First-principles data

reactant complex of the gas-phase abstraction Pt(CH3)3Cp + H → Pt(CH2)(CH3)2Cp + H2, S = 1/2 | PW6B95-D3(BJ)//ωB97X-D3(BJ) (remark: not checked against measurements) | enthalpy minus the summed enthalpies of the isolated reactants, all at 298 K -0.3 kJ/mol
TiF₄···SiCl₃ pre-reaction complex for gas-phase abstraction leading to TiF₃ + SiCl₃F, S = 1/2 | ωB97M-V//ωB97X-D3(BJ) (remark: not checked against measurements) | enthalpy minus the summed enthalpies of the isolated reactants, all at 298 K -9.2 kJ/mol
reactant complex of the gas-phase reaction Ru(C2H5)Cp(CO) + C6H5OH → RuH(OC6H5)(C2H5)Cp(CO), singlet; second reactant: a molecular model of a phenolic hydroxyl; surface modeled: an oxidised carbon mask, or a resist | r2SCAN-D4//ωB97X-D3(BJ) (remark: not checked against measurements) | enthalpy minus the summed enthalpies of the isolated reactants, all at 298 K -33.5 kJ/mol
the reactant complex of the gas-phase reaction Si(CH3)2(N(CH3)2)2 + cyclo[OSiH2OSiH2OSiH2] → Si(CH3)2(N(CH3)2)(OSiH2OSiH2OSiH2N(CH3)2), singlet; second reactant: a molecular model of a siloxane ring of three Si; surface modeled: silica | r2SCAN-D4//ωB97X-D3(BJ) (remark: not checked against measurements) | enthalpy minus the summed enthalpies of the isolated reactants, all at 298 K -17.6 kJ/mol